DFT results

BaVO3 in P21/m by AM05+U -> largest local spin magnetic moment μ$_{spin}$ 1.034 μB
AgCl$_6$NaRu in P312 by DFT-PBEsol -> largest local spin magnetic moment μ$_{spin}$ 1.154 μB
MoGaF6 in Fm-3m by DFT-r2SCAN -> largest local spin magnetic moment μ$_{spin}$ 2.599 μB
CuO$_2$Sn in C2/m, (010) in-plane biaxial strain of -4.5%, no out-of-plane cell relaxation by HSE12 -> largest local spin magnetic moment μ$_{spin}$ 0.734 μB
CsF$_7$Mn$_2$Na$_2$ in I4/mmm by PBE+U -> largest local spin magnetic moment μ$_{spin}$ 4.650 μB
F$_6$FeGaRb in P312, [0001]–[1$\bar{1}$00] shear strain: +2.4% by mTASK -> largest local spin magnetic moment μ$_{spin}$ 3.822 μB
Ba$_4$O$_8$RuTi in Cmmm, -1.5% uniaxial strain parallel to [010] by DFT-HSE06 -> largest local spin magnetic moment μ$_{spin}$ 1.474 μB
CdMnS$_2$ in Cm, (100) in-plane biaxial strain of -0.5% by DFT-HSE06 -> largest local spin magnetic moment μ$_{spin}$ 4.404 μB
BrFeO in P2/c by rVV10+SOC -> largest local spin magnetic moment μ$_{spin}$ 3.570 μB, maximum absolute site-resolved orbital moment m$_{orb}$ 0.038 μB
Cd$_2$FeHgTe$_4$ in Pmm2, uniaxial [010] strain of +2.25%, laterally clamped by DFT-HSE06 -> largest local spin magnetic moment μ$_{spin}$ 3.651 μB, E$_{strained}$ − E$_{unstrained}$ 3.417 meV per atom, uniaxial tensile stress (negative in compression) 1.419 GPa
AgAsNi$_2$O$_6$ in R3, alternating spin-up and spin-down (10$\bar{1}$1) planes by DFT-PBEsol -> largest local spin magnetic moment μ$_{spin}$ 1.360 μB, energy with respect to the ferromagnetically initialized state 0.17 meV per Ni atom
AlCoMn$_2$ in F$\bar{4}$3m, (110) in-plane biaxial strain of -0.75% by DFT-r2SCAN -> largest local spin magnetic moment μ$_{spin}$ 3.614 μB, E$_{strained}$ − E$_{unstrained}$ 1.642 meV per atom, average in-plane normal stress (+ tensile, − compressive) -2.379 GPa
Ag$_2$CoI$_4$ in P$\bar{4}$2m, moments aligned in the same direction by r²SCAN+rVV10 -> largest local spin magnetic moment μ$_{spin}$ 2.444 μB
F$_6$Li$_2$MoNa in R$\bar{3}$ by r²SCAN+rVV10 -> largest local spin magnetic moment μ$_{spin}$ 2.636 μB
BiCrCl6 in C2, spins 120° spiral by rVV10 -> largest local spin magnetic moment μ$_{spin}$ 2.618 μB, magnetic energy difference ΔE vs. the FM-start calculation -1.757 meV per Cr atom
Ge$_4$MnS$_5$ in I4, keeping the MnGe$_4$Se$_5$ lattice by PBEsol+U+SOC -> largest local spin magnetic moment μ$_{spin}$ 4.517 μB, maximum absolute site-resolved orbital moment m$_{orb}$ 0.003 μB